DFT results

alpha-Al2O3 (R-3c), calcium–yttrium complex (Ca_Al–Y_Al), charge 0, spin 1/2, about C1 symmetry, nucleus: Al with 6 O at 1.81 to 1.98 Å, 1.96 Å from the atom with the most spin
functional: DFT-HSE06
remark: the isotropic part lacks core polarization
isotropic ²⁷Al HFCC: -16.8 MHz
axial part b of the aluminum-27 hyperfine interaction (A∥ = A_iso + 2b): -0.52 MHz

wurtzite AlN, scandium–titanium complex (Sc_Al–Ti_Al), charge 0, spin 1/2, about Cs symmetry, nucleus: Al with 4 N at 1.88 to 1.91 Å, 2.98 Å from the atom with the most spin, mean of 2 alike
functional: DD-PBE0 on HSE06 geometries
remark: the isotropic part lacks core polarization
isotropic ²⁷Al HFCC: 3.47 MHz
axial part b of the aluminum-27 hyperfine interaction (A∥ = A_iso + 2b): 0.60 MHz